First-principles data

| Compound | Case | Theory | Remark | Result |
|---|---|---|---|---|
| non-crystalline Al2O3 confined between the (001) faces of two TiN electrodes | model's 67 O atoms bonded to three Al in the amorphous Al2O3 in a stack | PBEsol on r2SCAN geometries | atoms' shifts narrowly missed their lab check; one small model of the interface; the stack has a lower, rebuilt form; the shift's zero is unsure by a few tenths of an eV | average initial-state contribution to the O 1s binding-energy shift, measured from the mean line 3 to 5.5 Å into the amorphous Al2O3 from the metal 0.18 eV; lowest O 1s binding energy shift without final-state screening, with zero at the mean line in amorphous Al2O3 at a distance of 3 to 5.5 Å from the metal -0.79 eV; highest oxygen 1s core-level binding-energy shift (initial state) from the average over the amorphous Al2O3 region 3 to 5.5 Å from the metal 1.42 eV |
| amorphous InGaZnO4 | 11 O atoms (those within 4 Å of the defect) at an O vacancy (charge +2; the missing O was bonded to 2 In and 2 Zn; nearest metals Zn at 2.0 Å, In at 2.2 Å, In at 2.5 Å, Zn at 2.6 Å and Ga at 3.1 Å) | r2SCAN meta-GGA | not checked against measurements; a learned potential made the glass; includes a lasting rearrangement of the glass; without the cell's charged background, about 0.2 eV higher per unit of positive charge | initial-state ⟨EB(defect) − EB(no defect)⟩ for the O 1s level of the same atoms 0.27 eV |
| a-Al2O3 on a-InGaZnO4 | model's 4 O atoms bonded to two Ga, one In and one Zn in the amorphous InGaZnO4 in a stack | PBEsol on HSE06 geometries | atoms' shifts narrowly missed their lab check; one small model of the interface | average initial-state oxygen 1s core-level binding energy shift with respect to the mean line position within the amorphous InGaZnO4 0.01 eV; lowest initial-state O 1s BE shift with respect to the average line position inside the a-InGaZnO4 -0.16 eV; max initial-state ΔEB(O 1s) relative to the average EB inside the amorphous InGaZnO4 0.24 eV |
| metal-insulator-metal stack (amorphous Ta2O5, TiN(001) electrodes, O excess of 5.2 atoms/nm²) | model's 3 O atoms bonded to two Ta and one Ti in the amorphous Ta2O5 in a stack | PBEsol on r2SCAN geometries | atoms' shifts narrowly missed their lab check; one small model of the interface; the shift's zero is unsure by a few tenths of an eV | average initial-state contribution to the O 1s binding-energy shift, measured from the mean line 3 to 5.5 Å into the amorphous Ta2O5 from the metal 0.05 eV; lowest O 1s binding energy shift without final-state screening, with zero at the mean line in amorphous Ta2O5 at a distance of 3 to 5.5 Å from the metal -0.10 eV; highest oxygen 1s core-level binding-energy shift (initial state) from the average over the amorphous Ta2O5 region 3 to 5.5 Å from the metal 0.31 eV |
| sandwich of m-phase HfO2(010) between molybdenum (110) slabs (oxygen content raised by 5.6 atoms per nm²) | model's 7 O atoms bonded to three Mo and one Hf in the monoclinic HfO2(010) in a stack | PBEsol on r2SCAN geometries | atoms' shifts narrowly missed their lab check; one small model of the interface; the shift's zero is unsure by a few tenths of an eV | avg. initial-state O 1s CLS w.r.t. the average BE 3–5.5 Å from the metal in m-HfO2(010) 0.71 eV; lowest oxygen 1s binding-energy shift excluding final-state screening, referred to the average photoemission line in monoclinic-phase HfO2(010) between 3 and 5.5 Å from the metal 0.61 eV; maximum initial-state O 1s core-level shift relative to the mean line in monoclinic HfO2(010) at 3 to 5.5 Å from the metal 0.83 eV |
| amorphous In-Ga oxide (In:Ga = 1:1) | 17 O atoms (those within 4 Å of the defect) at an O vacancy holding two H (charge 0; as two H on metals; the missing O was bonded to 1 In and 2 Ga; nearest metals Ga at 1.9 Å, Ga at 2.0 Å, In at 2.2 Å, In at 3.2 Å and Ga at 3.2 Å) | r2SCAN meta-GGA | not checked against measurements; a learned potential made the glass | initial-state ⟨EB(defect) − EB(no defect)⟩ for the O 1s level of the same atoms 0.00 eV |
| amorphous gallium-zinc oxide (1:2 Ga:Zn) | 11 non-hydroxyl O atoms (those within 4 Å of the defect) at interstitial H (charge -1; as a hydroxyl; nearest metals Zn at 2.4 Å, Ga at 2.5 Å, Zn at 2.5 Å, Zn at 2.5 Å and Ga at 3.0 Å) | r2SCAN meta-GGA | not checked against measurements; a learned potential made the glass; metals trap two of the electrons, and in HSE06 such forms are almost never as stable as charge +1; without the cell's charged background, about 0.2 eV higher per unit of positive charge | initial-state ⟨EB(defect) − EB(no defect)⟩ for the O 1s level of the same atoms -0.11 eV |
| amorphous indium gallium zinc oxide with an atomic ratio of In:Ga:Zn = 5:1:3 | 11 O atoms (those within 4 Å of the defect) at an O vacancy (charge 0; the missing O was bonded to 3 In and 1 Ga; nearest metals In at 2.0 Å, In at 2.1 Å, In at 2.3 Å, Ga at 2.6 Å and In at 3.5 Å) | r2SCAN meta-GGA | not checked against measurements; a learned potential made the glass; it may ionize in a larger cell | initial-state ⟨EB(defect) − EB(no defect)⟩ for the O 1s level of the same atoms -0.01 eV |
| amorphous indium gallium zinc oxide with an atomic ratio of In:Ga:Zn = 10:1:1 | 11 non-hydroxyl O atoms (those within 4 Å of the defect) at interstitial H (charge -1; as a hydroxyl; nearest metals Zn at 2.5 Å, In at 2.6 Å, In at 2.7 Å, In at 3.4 Å and In at 3.6 Å) | r2SCAN meta-GGA | not checked against measurements; a learned potential made the glass; it may ionize in a larger cell; metals trap two of the electrons, and in HSE06 such forms are almost never as stable as charge +1; includes a lasting rearrangement of the glass; without the cell's charged background, about 0.2 eV higher per unit of positive charge | initial-state ⟨EB(defect) − EB(no defect)⟩ for the O 1s level of the same atoms -0.04 eV |
| amorphous In-Zn oxide (In:Zn = 1:2) | 11 O atoms (those within 4 Å of the defect) at an O vacancy (charge +2; the missing O was bonded to 3 In and 2 Zn; nearest metals Zn at 2.2 Å, In at 2.4 Å, In at 2.4 Å, Zn at 2.4 Å and In at 2.6 Å) | r2SCAN meta-GGA | not checked against measurements; a learned potential made the glass; without the cell's charged background, about 0.2 eV higher per unit of positive charge | initial-state ⟨EB(defect) − EB(no defect)⟩ for the O 1s level of the same atoms 0.35 eV |
| amorphous In-Ga-Zn oxide (In:Ga:Zn = 2:2:1) | 11 non-hydroxyl O atoms (those within 4 Å of the defect) at interstitial H (charge -1; as a hydroxyl; nearest metals Zn at 2.4 Å, Ga at 2.5 Å, In at 2.5 Å, In at 3.0 Å and Ga at 3.2 Å) | r2SCAN meta-GGA | not checked against measurements; a learned potential made the glass; it may ionize in a larger cell; metals trap two of the electrons, and in HSE06 such forms are almost never as stable as charge +1; without the cell's charged background, about 0.2 eV higher per unit of positive charge | initial-state ⟨EB(defect) − EB(no defect)⟩ for the O 1s level of the same atoms -0.11 eV |
| amorphous Al2O3 on amorphous InGa3Zn2O8 | model's 4 O atoms bonded to three Ga in the amorphous InGa3Zn2O8 in a stack | PBEsol on HSE06 geometries | atoms' shifts narrowly missed their lab check; one small model of the interface | average initial-state oxygen 1s core-level binding energy shift with respect to the mean line position within the amorphous InGa3Zn2O8 0.25 eV; lowest initial-state O 1s BE shift with respect to the average line position inside the a-InGa3Zn2O8 -0.30 eV; max initial-state ΔEB(O 1s) relative to the average EB inside the amorphous InGa3Zn2O8 0.72 eV |